DFT results

When iridium on the gallium site (Ir_Ga) in ordered Ga0.25Al0.75P (P-43m) (ordered alloy) is calculated with HSE06, the zero-phonon line for electron capture in charge state +1 is 1.38 eV, the E_rel (e⁻ capture at q = +1) is 0.22 eV, the average phonon energy for electron capture in charge state +1 is 39 meV, the lower bound on the Huang–Rhys factor S for electron capture in charge state +1 is 5.7, the classical barrier for nonradiative electron capture in the +1 charge state is 1.49 eV and the PL peak position for radiative electron capture by the +1 charge state is 1.16 eV.